Simulation summary

crystal, space group, case, functional, remark, energy of substitution [eV]
CdZnSeS, Pmm2, "phosphorus atom occupying a sulfur lattice site (P_S), on 1 of 8 sublattice sites", r²SCAN, -, 2.45
LiCu3Al4O8, C2, "Ge substituting for Al (site 1 of 3), 1 in 8", r²SCAN, doubtful: it includes the strain energy of another functional's geometry, 5.80
LT-TiPtGe, -, "cobalt atom occupying a platinum lattice site (Co_Pt), on 1 of 8 sublattice sites", GGA-PBE, -, 1.08
CdI2-type zirconium ditelluride, -, "bismuth atom occupying a tellurium lattice site (Bi_Te), on 1 of 18 sublattice sites", DFT-LDA, doubtful: it includes the strain energy of another functional's geometry, 1.28
GeBiSbSe₄, -, "tin atom occupying an antimony lattice site (Sn_Sb) in a sheet, on 1 of 4 sublattice sites", SevenNet-l3i5 (machine-learned potential), -, -0.44
indium aluminum antimonide (InAlSb₂), R3m, "magnesium atom occupying an indium lattice site (Mg_In), on 1 of 7 sublattice sites", PET-OMat-S (machine-learned potential), -, -0.02
zinc-blende indium(III) phosphide, -, "cadmium atom occupying an indium lattice site (Cd_In), on 1 of 16 sublattice sites", GGA-PBEsol, doubtful, 0.90
Ti₄CN, Cmmm, "molybdenum atom occupying a titanium lattice site (Mo_Ti) (next to 2 C and 1 N), on 1 of 16 sublattice sites", PET-OMAD-S (machine-learned potential), -, 0.61